Calculated properties

1. freestanding ZrO2 membrane with (112) faces and 8 cation layers, derived from the tetragonal P42/nmc polymorph, clean surfaces, biaxial strain ε = -3%, indices of the 3.6 × 3.6 × 5.2 Å bulk cell: r2SCAN+rVV10 (remark: not checked against measurements; it may have no barrier to the lower form; only metastable; the k-mesh can miss a band edge) energy from the valence band maximum to the vacuum level (average of both surfaces) 5.96 eV, mean of the top- and bottom-surface EAs 2.52 eV, computed E_g (counting any surface states) 3.44 eV
2. a free-standing (001) film of 8 cation layers cut from monoclinic (P21/c) Hf0.5Zr0.5O2, Hf and Zr in alternate planes, in-plane lattice relaxed, with areas as cut, bare: HSE06 on r2SCAN+rVV10 geometries (remark: this method missed its lab check; the k-mesh can miss a band edge) E_vac − E_VBM(bulk) on the side with the higher vacuum level 8.67 eV, bulk-referenced IP of the surface with the lower vacuum energy 8.49 eV